Simulation summary

- orthorhombic Cd2 Mg2 S1 Se2 Te1 (space group Amm2, No. 38): PBEsol average electron effective mass 0.14 mₑ